DFT results

- Mo$_3$W$_2$S$_9$Se, neutral vacancy on the S sublattice (site 6 of 9) in a sheet, 30-atom cell: HSE06 (remark: doubtful) CBM depth below vacuum 4.45 eV
- Al2S3 [C2/m], (100) surface, 7.4 Å film: rev-vdW-DF2 CBM depth below vacuum 4.65 eV
- Pb$_5$STe$_4$ [#12], (110)-oriented surface, 8.5 Å film: r²SCAN CBM depth below vacuum 3.60 eV
- MoW$_3$S$_8$ [#6], 2D sheet, 2 layers: HSEsol (remark: doubtful) CBM depth below vacuum 4.02 eV
- Rb$_4$SSe [#166], (11$\bar{2}$0)-oriented surface, 11.0 Å film: PBEsol+D3 CBM depth below vacuum 1.82 eV
- PbSe$_2$ [#140], (100)-oriented surface, 9.6 Å film: HSE06 CBM depth below vacuum 4.63 eV
- MgY2HfO6 [P21/c], (010) surface, 5.7 Å film: HISS CBM depth below vacuum 1.88 eV
- RhMnCl$_6$ [#5], 2D sheet, 1 layer: HSE06 CBM depth below vacuum 6.31 eV